DFT results

r2SCAN meta-GGA predicts that MgCr4S8 [F-43m] has a density of 3.32 g cm⁻³, a formation energy with respect to competing phases of 81 meV/atom, a cohesion energy of 4.02 eV per atom and a density of states at the Fermi energy of 0.22 per eV per atom.
r2SCAN meta-GGA gives Ca4RhIn [C2/c] a density of 3.52 g cm⁻³, a formation energy with respect to competing phases of -3 meV/atom, a cohesion energy of 3.12 eV per atom and a density of states at the Fermi energy of 0.41 per eV per atom.
r2SCAN meta-GGA gives Ni$_3$Te$_4$ [C2/m] a density of 7.99 g cm⁻³, a formation energy with respect to competing phases of 31 meV/atom, a cohesion energy of 3.48 eV per atom and a density of states at the Fermi energy of 0.54 per eV per atom.
r2SCAN+rVV10 predicts that SnLa$_2$O$_2$ [I4/mmm] has a density of 6.03 g cm⁻³, a formation energy with respect to competing phases of 5 meV/atom, a cohesion energy of 6.30 eV per atom and a density of states at the Fermi energy of 0.32 per eV per atom.
r2SCAN meta-GGA predicts that MnNi4 [I4/m] has a density of 8.67 g cm⁻³, a formation energy with respect to competing phases of 53 meV/atom, a cohesion energy of 4.46 eV per atom and a density of states at the Fermi energy of 0.72 per eV per atom.
r2SCAN+D4 predicts that Ir$_2$Ac$_4$Cl [R$\bar{3}$m] has a density of 9.26 g cm⁻³, a formation energy with respect to competing phases of 13 meV/atom and a density of states at the Fermi energy of 0.55 per eV per atom.
r2SCAN meta-GGA predicts that Tl2Te3O7 [P-1] has a density of 6.77 g cm⁻³, a formation energy with respect to competing phases of -1 meV/atom and a cohesion energy of 3.61 eV per atom.
r2SCAN meta-GGA predicts that BiIn$_5$Ca$_2$ [P4/mmm] has a density of 6.70 g cm⁻³, a formation energy with respect to competing phases of 54 meV/atom, a cohesion energy of 2.73 eV per atom and a density of states at the Fermi energy of 0.40 per eV per atom.
vdW-DF-cx gives LiSrAs [Pnma] a density of 4.12 g cm⁻³ and a formation energy with respect to competing phases of -73 meV/atom.
r2SCAN meta-GGA predicts that FeCo3Al2 [P4/mmm] has a density of 6.95 g cm⁻³, a formation energy with respect to competing phases of 22 meV/atom, a cohesion energy of 4.76 eV per atom and a density of states at the Fermi energy of 0.22 per eV per atom.
optB86b-vdW gives SiTe [R3m] a density of 5.16 g cm⁻³ and a formation energy with respect to competing phases of 192 meV/atom.
r2SCAN meta-GGA predicts that Sc$_2$GeO$_5$ [C2/c] has a density of 3.97 g cm⁻³, a formation energy with respect to competing phases of -7 meV/atom and a cohesion energy of 6.39 eV per atom.
r2SCAN meta-GGA gives Ta$_3$O$_7$F [Cmmm] a density of 8.44 g cm⁻³, a formation energy with respect to competing phases of -1 meV/atom and a cohesion energy of 7.22 eV per atom.
r2SCAN meta-GGA predicts that ReLi$_4$O$_5$ [I4/m] has a density of 5.65 g cm⁻³, a formation energy with respect to competing phases of 33 meV/atom, a cohesion energy of 4.88 eV per atom and a density of states at the Fermi energy of 0.09 per eV per atom.
r2SCAN meta-GGA predicts that PtNi$_4$La [Cmmm] has a density of 10.58 g cm⁻³, a formation energy with respect to competing phases of -22 meV/atom, a cohesion energy of 5.15 eV per atom and a density of states at the Fermi energy of 0.68 per eV per atom.
r2SCAN meta-GGA gives Pt$_2$Mg [Fd$\bar{3}$m] a density of 13.33 g cm⁻³, a formation energy with respect to competing phases of 142 meV/atom, a cohesion energy of 4.94 eV per atom and a density of states at the Fermi energy of 0.65 per eV per atom.